At the r2SCAN level, Nb3CoC [Cmcm] shows a distance between the nearest niobium and carbon atoms of 2.18 Å and a distance between the nearest niobium and cobalt atoms of 2.54 Å.

At the r2SCAN level, La₆PdCu [I4/mmm] shows a Vzz at the Pd nucleus of -2.44 ×10²¹ V/m², a palladium electric field gradient (EFG) asymmetry parameter of 0.00, an abs(CQ) for Pd of 38.9 MHz, a position of the highest-frequency peak in the palladium NQR spectrum of 11.7 MHz, a Vzz at the Cu nucleus of -2.40 ×10²¹ V/m² and a copper electric field gradient (EFG) asymmetry parameter of 0.00.

At the r2SCAN level, La₂Au₃ZnSn₄ [P4̄m2] shows a per-atom electron population of the occupied Zn(3d) states of 10, a mean energy of the filled zinc 3d states measured from the Fermi level of -7.79 eV, a per-atom electron population of the occupied Sn(5s) states of 1.5, a mean energy of the filled tin 5s states measured from the Fermi level of -7.75 eV, a per-atom electron population of the occupied Sn(5p) states of 3.0 and a mean energy of the filled tin 5p states measured from the Fermi level of -3.31 eV.

According to r2SCAN, Zr₂Ir₃In₂ [R3̄m] has a per-atom electron population of the occupied Zr(4d) states of 2.9, a mean energy of the filled zirconium 4d states measured from the Fermi level of -3.26 eV, a per-atom electron population of the occupied Ir(5d) states of 8.0, a mean energy of the filled iridium 5d states measured from the Fermi level of -3.11 eV, a per-atom electron population of the occupied In(5s) states of 1.1 and a mean energy of the filled indium 5s states measured from the Fermi level of -6.55 eV.